Computed values

compound	case	theory	remark	result
Cl_O defect in amorphous Ga2O3	on a threefold O site with Ga neighbors at 1.83, 1.91 and 1.92 Å in the pristine host, Fermi energy at the conduction band edge, with respect to ½Cl2 and ½O2	HSE06 (relaxed in HSE06)	a learned potential made the glass; not checked against measurements; one site in one model	defect formation energy, q = +1 3.24 eV
[Ru(NH3)3(H2O)3]³⁺(aq)	octahedral, one unpaired electron	B3LYP-D4/C-PCM with no outer waters	-	largest harmonic wavenumber 3794 1/cm
aqueous Si(OH)3-NHBH2 + OH⁻ reaction (Si–N cleavage, SiBN cluster model)	3 additional explicit water molecules, 1 M etchant, associative mechanism	LC-ωPBE-D3(BJ)/SMD//B3LYP-D4	this method missed its lab check; the change with temperature is unreliable; ωB97M-V's Si-N barriers are far below those from measured etch rates	lg(k/s⁻¹) per bond from Eyring theory at 80 °C and c(etchant) = 1 mol/L 0.6
bare Si(001)-(2×1) surface with rebonded SB steps	reaction NH3(g) → NH2* + H* (dissociative adsorption) at two neighbouring rebonded atoms at a step's foot (bare Si and bare Si), cell cross-section 4.73 nm² parallel to the surface	r²SCAN+rVV10	other bonds change too; the steps were kept buckled, though a level form with spins is lower in some methods	N-Si bond length of the newly formed bond in the product 1.72 Å; H-Si bond length of the newly formed bond in the product 1.49 Å
reaction cyclo[C(CH2CH3)CHCH(O)CHCHCH]* → PhEt* + O* on Mo(111)	PhEt: ethylbenzene	optB88-vdW//rev-vdW-DF2	the same calculation in rev-vdW-DF2 missed its lab check	transition-state energy relative to the adsorbed reactant 0.20 eV
the gas-phase reaction BiBr → Bi + Br	-	a collision-limit estimate on ωB97M-V//PBE0-D3(BJ)	not checked against measurements; spin-orbit coupling is treated only roughly	log10(k∞,max/s⁻¹) at 200 °C -12.2; log10(k∞,max/s⁻¹) at 300 °C -7.6; log10(k∞,max/s⁻¹) at 400 °C -4.3
SnO2 (P42/mnm) doped on the Sn site at an atomic ratio As/(As+Sn) of 4.17% (1.1×10²¹ cm⁻³)	non-SOC calculation, ordered array of neutral impurities, host at its undoped r2SCAN lattice constants	TASK on r²SCAN geometries	the same calculation in HSE06 missed its lab check; the mass is rough, as the band is strongly mixed	electron optical effective mass 0.447 m_0; bare plasma frequency ωp 1.88 eV
interfacial Cl at coincident Cu(111)/Ti(0001)	substituting on the most open Cu site, one solute atom per 0.66 nm², matched at 4:3 surface cells, rotated by 30°, Ti strained by -0.6% and -0.6%	r²SCAN	not checked against measurements; an idealized interface, with no sites tried inside the Ti; a lower, rearranged form isn't counted	dopant or impurity segregation energy, bulk Cu substitutional site as zero (negative if trapped) -1.34 eV